First-principles data

[PBE] hexagonal NaCuHg [P-6m2, #187]: lowest Γ-point phonon frequency excluding acoustic modes (imaginary reported as negative) = 60.78 1/cm
[GFN1-xTB (tight binding)] zinc-blende InAs [F-43m], -1.5% uniaxial strain along [111]: lowest Γ-point phonon frequency excluding acoustic modes (imaginary reported as negative) = 229.7 1/cm
[PBE] GeI2, sheet: lowest Γ-point phonon frequency excluding acoustic modes (imaginary reported as negative) = 65.37 1/cm
[PBE] tetragonal ZrOS [P4/nmm], -2% uniaxial strain along [110]: lowest Γ-point phonon frequency excluding acoustic modes (imaginary reported as negative) = 160.0 1/cm